DFT results

formula, symmetry, system, functional, result
rubidium copper trichloride, "I4/mcm, tetragonal", "(1 0 0) facet, 14.1 Å slab", DFT-r2SCAN, mean distance to the nearest neighbour 2.469 Å; distance between the film's outermost nuclei 13.72 Å; shortest distance between two atoms 2.174 Å
Nb1 Ru1 Ta2, "Fm-3m, cubic", "(1 1 0) facet, 9.0 Å slab", DFT-r2SCAN, mean distance to the nearest neighbour 2.688 Å; distance between the film's outermost nuclei 7.065 Å; shortest distance between two atoms 2.632 Å
GaAlN2, Pna21, "(010) surface, 9.4 Å film", DFT-HSE06, mean distance to the nearest neighbour 1.854 Å; distance between the film's outermost nuclei 7.908 Å; shortest distance between two atoms 1.778 Å
TaPt2, I4/mmm, "(001) surface, 4.2 Å film", DFT-r2SCAN, mean distance to the nearest neighbour 2.785 Å; distance between the film's outermost nuclei 2.841 Å; shortest distance between two atoms 2.785 Å
Cu1 Hf1 Rh1 Zn1, "F-43m, cubic", "(1 1 0) facet, 10.9 Å slab", DFT-r2SCAN, mean distance to the nearest neighbour 2.633 Å; distance between the film's outermost nuclei 8.783 Å; shortest distance between two atoms 2.577 Å
As2 Cd1 Na4, "R-3m, rhombohedral", "(11-20) facet, 7.7 Å slab", DFT-HSE06, mean distance to the nearest neighbour 2.717 Å; distance between the film's outermost nuclei 5.473 Å; shortest distance between two atoms 2.480 Å
As1 Cu1 Pd1 Sb1 Sr1, "P4/nmm, tetragonal", "(1 0 0) facet, 4.5 Å slab", DFT-r2SCAN, mean distance to the nearest neighbour 2.671 Å; distance between the film's outermost nuclei 2.748 Å; shortest distance between two atoms 2.506 Å
Cd1 I6 Pb2, "P-31m, trigonal", "atomically thin sheet, thickness 1 layer", HSE06+D3, mean distance to the nearest neighbour 3.074 Å; height between the outermost atoms 3.586 Å; lattice constant a 7.822 Å
Fe4 Ni1, -, "(10-11)-oriented slab, parent-cubic {733} orientation, thickness of about 8 Å, with replacement of the outermost iron by ruthenium", DFT-PBEsol, mean distance to the nearest neighbour 2.366 Å; height between the outermost atoms 8.308 Å; distance from a replaced site to the nearest atom of the rest of the film 2.354 Å
As1 Au1 La1, -, "(11-20)-oriented slab, ~9 Å thick, indexed on the ordered crystal's axes, outermost Au replaced by Ni", DFT-PBEsol, mean distance to the nearest neighbour 2.557 Å; height between the outermost atoms 6.606 Å; distance from a replaced site to the nearest atom of the rest of the film 2.290 Å
Ta6 V7, "R-3m, rhombohedral", "(10-11) facet, 8.5 Å slab", DFT-r2SCAN, mean distance to the nearest neighbour 2.577 Å; distance between the film's outermost nuclei 7.721 Å; shortest distance between two atoms 2.235 Å
N4 Sc4 Zr1, "I4/m, tetragonal", "(0 0 1) facet, 8.9 Å slab", DFT-r2SCAN, mean distance to the nearest neighbour 2.167 Å; distance between the film's outermost nuclei 6.846 Å; shortest distance between two atoms 2.146 Å
InGa3N2Sb2, Cm, "(010) surface, 3.8 Å film", DFT-r2SCAN, mean distance to the nearest neighbour 2.090 Å; distance between the film's outermost nuclei 3.859 Å; shortest distance between two atoms 1.879 Å
Hf1 Ta2 Te6, "C2/m, monoclinic", "atomically thin sheet, 2-layer slab", r²SCAN+D3(BJ), mean distance to the nearest neighbour 2.797 Å; height between the outermost atoms 10.54 Å; mean spacing of the layers 6.820 Å
ScZr2In3, Cmmm, "(100) surface, 8.8 Å film", DFT-r2SCAN, mean distance to the nearest neighbour 3.072 Å; distance between the film's outermost nuclei 6.843 Å; shortest distance between two atoms 3.046 Å
Sc1 W1, "P4/nmm, tetragonal", "(1 1 0) facet, 9.1 Å slab", DFT-r2SCAN, mean distance to the nearest neighbour 2.702 Å; distance between the film's outermost nuclei 7.053 Å; shortest distance between two atoms 2.542 Å